r²SCAN predicts that a Te_{Cl} center in Br2ClCs4H [P2/m] (1 in 4) has a total spin moment ms of the cell of 1 μB.